Simulation summary

Q: What does r2SCAN ΔSCF give for a Vac_P center in zinc-blende InP (space group F-43m, No. 216) (charge +3, atom: P with 4 In at 2.49 to 2.61 Å, 4.2 Å from the defect) (remark: such values missed their lab check, which had only other elements; one k-point can split like atoms by about 0.3 eV)?
A: The P 2p XPS chemical shift relative to the defect-free host is 0.81 eV, the initial-state contribution to the P 2p core-level shift relative to the perfect crystal is 0.83 eV and the core-hole screening component of the phosphorus 2p XPS chemical shift vs. the defect-free crystal is -0.02 eV.